Computed values

formula, space group, case, method, remark, result
"polar orthorhombic (Pca21) Hf0.5Zr0.5O2 with La on 6.25% of the cation sites, Si on 3.12% of the cation sites and compensating vacancies on 1.56% of the O sites", -, "stress-free, one quasi-random Zr15Hf14La2SiO63 cell", HSE06 on r²SCAN+rVV10 geometries, not checked against measurements, computed electronic band gap (counting any defect levels) 5.44 eV
amorphous Si3N4 surface with 4.3 NH2 nm⁻² and 4.3 NH nm⁻², -, "RuO4 adsorbed on a full inhibitor layer of butyltrihydroxysilane (bound by Si(nBu)(OH)3 + NH2* → SiC4H11O3* + NH3; 3.4 per nm²), less one molecule per cell,, 1.16 nm² periodic slab model", transition-state theory on rev-vdW-DF2//r²SCAN+rVV10, not checked against measurements; one patch of a glass that a learned potential made; the reference layer relaxed to a lower form; the slab has a lower form; with estimated vibrations, Arrhenius activation energy for molecular desorption (250 °C) 0.63 eV; common logarithm of k_des in s⁻¹ for the molecularly adsorbed species leaving intact at 150 °C 7.8; common logarithm of k_des in s⁻¹ for the molecularly adsorbed species leaving intact at 250 °C 9.3; common logarithm of k_des in s⁻¹ for the molecularly adsorbed species leaving intact at 350 °C 10.3
amorphous InGaZnO4 of low density (4.75 g/cm³), -, "Zn atom (bonded to 4 O; 3.84 Å from the defect) at interstitial H (charge -1; as a hydroxyl; nearest metals Ga at 2.6 Å, In at 2.9 Å, In at 3.0 Å, Ga at 3.8 Å and Zn at 3.8 Å)", LAK on r²SCAN geometries, "such values missed their lab check; a learned potential made the glass; metals trap two of the electrons, and in HSE06 such forms are almost never as stable as charge +1; the sign means little, as η is near 1", ⁶⁷Zn NMR quadrupolar coupling parameter C_Q -19.3 MHz
the gas-phase dissociation TiCl2(OH)⁻ → TiCl2 + OH⁻, -, -, ωB97M-V//ωB97X-D3(BJ), not checked against measurements; a structure keeps a stray imaginary mode, E_diss at 0 K 4.61 eV
alpha-quartz SiO2, -, "H–Mg defect pair (H_i–Mg_Si), charge 0, spin 1/2, about C1 symmetry, nucleus: O with 2 Si at 1.61 Å, 2.62 Å from the atom with the most spin", hybrid DFT (HSE06), -, oxygen-17 hyperfine interaction tensor eigenvalue closest to zero -3.60 MHz; oxygen-17 hyperfine interaction tensor eigenvalue with the middle absolute value -3.84 MHz; largest-magnitude principal value of the ¹⁷O hyperfine tensor -11.2 MHz; core spin-polarisation contribution to A_iso(¹⁷O) 1.84 MHz
interstitial H near the interface of amorphous HfO2 on amorphous SiO2, -, "4.0 Å into the amorphous HfO2 from interface 2, bonded to 1 O at charge +1, bonded to 3 Hf at charge -1", HISS, one site in one model; its depth differs with its charge; the same calculation in HSE06 missed its lab check, thermodynamic charge-state transition energy (+1/-1) measured from the valence band top of amorphous HfO2 4.62 eV
Heusler LiAg2In, -, relaxed using the r2SCAN functional, r²SCAN + Boltzmann transport with a constant mean free path, this method missed its lab check, apparent carrier density 1/(e·abs(⟨R_H⟩)) at 295 K 9.72 ×10²² cm⁻³; 295 K Hall mobility per nm of MFP 0.675 cm²/(V s)
Al–acac bond scission (Al(acac)(CH3)* → Al(CH3)* + acac*) over Al/Rh-terminated RhAl(110), -, acac: acetylacetonate, rev-vdW-DF2, -, "r(Al···O) of the scissile bond in the transition structure 2.58 Å; ν_imag of the transition state (magnitude, slab frozen) 157 cm-1; net Bader charge of the adsorbate at the transition state 0.05 e; ZPE(TS) − ZPE(reactant state) -0.04 eV"
amorphous Ta2O5 with 4.7×10¹⁴ OH/cm², -, "bis(ethylcyclopentadienyl)ruthenium adsorbed on a full inhibitor layer of acetic acid (bound by AcOH + OH* → C2H3O2* + H2O; 3.9 per nm²), less one molecule per cell,, lateral cell area 1.27 nm², under 10 Pa of gas", transition-state theory on HSE06-D3(BJ)//r²SCAN+rVV10, not checked against measurements; one patch of a glass that a learned potential made; the slab has a lower form; with estimated vibrations, "log10 of the equilibrium fractional coverage by the intact molecule at 250 °C, ignoring reactions -0.2"
"H-terminated Si(100)-(2×1), one H per surface dimer atom", -, "reaction Si-H* + RuO4 → Si-(RuO4·H)*, 1.18 nm² periodic slab model", optB88-vdW//r²SCAN+rVV10, "r2SCAN+rVV10 missed its lab check on barriers; a lower path may exist; a lower, reacted state exists; an electron probably moves on adsorption", activation energy E_a referenced to the adsorbed state 0.08 eV
amorphous Al2O3 with 7.2 OH per nm², -, "reaction W(CO)6 → W(CO)5* + CO at a full inhibitor layer of aniline (bound by aniline + OH* → C6H6N* + H2O; 4.5 per nm²), less one molecule per cell,, 1.11 nm² cell", HSE06-D3(BJ)//r²SCAN+rVV10, not checked against measurements; one patch of a glass that a learned potential made; the slab has a lower form, E(adsorbed products) − E(separated reactants) 2.14 eV; net reaction energy with reactants and products at infinite separation 2.25 eV
Al(CH3)(ads) on Mo(110), -, periodic surface cell of 1.12 square nanometres, RPBE//rev-vdW-DF2, not checked against measurements, "integral formation energy per adsorbate at 0.9 nm⁻², Al(s)/CH4(g)/H2(g) references -0.35 eV; integral formation energy per adsorbate at 3.6 nm⁻², Al(s)/CH4(g)/H2(g) references -0.48 eV; integral formation energy per adsorbate at 7.1 nm⁻², Al(s)/CH4(g)/H2(g) references -0.40 eV; integral formation energy per adsorbate at 8.9 nm⁻², Al(s)/CH4(g)/H2(g) references -0.28 eV; integral formation energy per adsorbate at 9.8 nm⁻², Al(s)/CH4(g)/H2(g) references -0.09 eV; integral formation energy per adsorbate at 10.7 nm⁻², Al(s)/CH4(g)/H2(g) references 0.05 eV"
TaN, P-6m2, "C trapped at a vacancy of Ta, C next to 1 N, host N displaced off the lattice sites", RPBE on rescaled r²SCAN geometries, not checked against measurements, "ZPE-uncorrected E_bind(C_i–vacancy) with attraction taken as positive 2.62 eV; E_b(C–vacancy) for interstitial C (positive = bound, incl. r²SCAN ZPE) 2.60 eV"
reaction Cu(CH3N(CH3)CH2CH(CH2)O)(dmap)* → Cu(dmap)* + CH3N(CH3)CH2CH(CH2)O* on Al-terminated θ-CuAl2(001), -, dmap: 1-dimethylamino-2-propoxide, optB88-vdW//rev-vdW-DF2, "the same calculation in rev-vdW-DF2 missed its lab check; a bond is so stretched that an adsorbate may be little more than its pieces; the barrier may be too low, as DFT didn't follow the whole path", forward activation barrier from the adsorbed reactant 0.05 eV
Ni2B, I4/mcm, "(100) single crystal, transport along [001], fully diffuse surface scattering (p = 0)", r²SCAN + a Boltzmann size-effect model, not checked against measurements; its bulk resistivity comes from a calculation that missed its lab check, thin-film resistivity at 295 K and 5 nm thickness 10.6 micro-ohm cm; thin-film resistivity at 295 K and 10 nm thickness 8.45 micro-ohm cm; thin-film resistivity at 295 K and 20 nm thickness 7.27 micro-ohm cm
Rh, Fm-3m, "free-standing (111) slab, 1.76 nm thick,, 8 atomic planes, ordered array of 8 N adatoms per nm² on the upper surface, at 300 K, current flow in the [1-21] direction", PBEsol on rescaled r²SCAN geometries, not checked against measurements; functionals differ widely on its moments, ballistic conductance per unit width 36.1 G₀/nm; ballistic electrical conductance divided by cross-section area 1.60 ×10¹⁵ S/m²; (G_bal/A)/(G_bal/A)_bulk 0.690; (σ/τ)/(σ/τ)_bulk at equal constant τ 0.475
"P42/nmc-phase Hf0.5Zr0.5O2 with 12.5% Al and 6.25% Si cation substitution, compensated by vacancies on 3.12% of the O sites", -, "unstressed, disorder represented by a single Hf13Zr13Al4Si2O62 quasirandom cell", r²SCAN+rVV10, "not checked against measurements; the tetragonal cell is distorted, and is tetragonal only on average", average ion-clamped dielectric constant ε_∞ 4.51
surface decomposition of MoOCl4* to MoCl4* + O* on the Si termination of Mo5Si3(110), -, -, harmonic transition-state theory on r²SCAN+rVV10//rev-vdW-DF2, the same calculation in rev-vdW-DF2 missed its lab check on barriers; it probably has a faster way to split; further bonds break past the saddle, decadic logarithm of the forward rate coefficient in s⁻¹ at 200 °C 9.7; decadic logarithm of the forward rate coefficient in s⁻¹ at 300 °C 10.3; decadic logarithm of the forward rate coefficient in s⁻¹ at 400 °C 10.7; log10 of the reactive uptake coefficient per gas-surface collision at T = 300 °C 0.0
Pt substituting for one Ti atom at a depth of 1.8 Å in Si-terminated C54 TiSi2(111), -, axis convention a < b < c, rev-vdW-DF2, this method missed its lab check on pure metals; the clean surface is partly reconstructed, "formation energy of substitutional Pt on the Ti site (referenced to the elemental solids) 1.04 eV; E_seg (vs. equivalent site 4.7 Å deep, negative when this site is preferred) -0.39 eV"
aqueous oxidation of the Si-C bond of Si(OH)3-CH2SiH3 (a cluster model of SiC or SiCO) by HO2⁻, -, multistep oxidation in 1 M etchant with 3 extra explicit solvent waters, ωB97M-V/C-PCM//B3LYP-D4, "this method missed its lab check; probably too high, as this functional overestimates saddles with a long O-O bond", "Gibbs energy of the second transition state relative to the separated reactants (C-O forms, Si-C breaks, O-O breaks and H transfer, 25 °C) 102.8 kJ/mol"
W2N in the amorphous state, -, spin-degenerate calculation, DFT (r2SCAN), a learned potential made the glass, average Bader charge on N atoms -1.51 e; average Bader charge on W atoms 0.76 e
interstitial O near the interface of amorphous Al2O3 on amorphous InGaZn4O7, -, "5.4 Å into the amorphous Al2O3 from interface 2, bonded to 1 O at charge +2, bonded to 4 Al at charge -2", hybrid DFT (HSE06), one site in one model; a metastable level; not converged with the cell's size; its depth differs with its charge; this method missed its lab check; includes rebonding, "vertical trap level E_T − E_V(a-InGaZn4O7) for charge -1 → -2 3.31 eV; reorganization energy in the final charge state, q = -1 → -2 2.10 eV; total mass-weighted displacement, -1/-2 8.2 amu^½ Å"
Co/Si-terminated CoSi(100) with one Si atom in the outermost plane replaced by Zn, -, -, RPBE on rescaled rev-vdW-DF2 geometries, the same calculation in rev-vdW-DF2 missed its lab check on pure metals; the clean slab may be magnetic, formation energy of substitutional Zn on the Si site (referenced to the elemental solids) 0.90 eV
the gas-phase reaction Rh(allyl)(CO)3 → Rh(allyl)(CO)2 + CO, -, -, ωB97M(2)//PBE0-D3(BJ), not checked against measurements, BDE at 298 K 51.7 kJ/mol